First-principles data

| formula | space group | system | method | result |
|---|---|---|---|---|
| cubic PtScRa₂O₆ | Fm-3m | iridium substituting for platinum, 1 in 4 | hybrid DFT (HSE06) | highest spin moment of any atom 1.351 Bohr magnetons |
| orthorhombic La₂TeS₂ | Fddd | - | hybrid DFT (HSE06) | mixing energy relative to La₂Te₃ and La₂S₃ in the Fddd structure -12.45 meV atom⁻¹ |
| 1T-PdSe₂ | P-3m1 | - | rVV10 | density of states within about 0.4 eV of the Fermi energy 0.435 states/eV per atom |
| Hf2Mn3Fe | P63/mmc | (10-10) surface, 12.5 Å film | r2SCAN+rVV10 | net magnetic moment μ 1.68 μB per atom |